Calculated properties

crystal	symmetry	functional	density of states within about 0.4 eV of the Fermi energy [states/eV per atom]
Ge3 Sb4	Fd-3m, no. 227	r2SCAN	0.660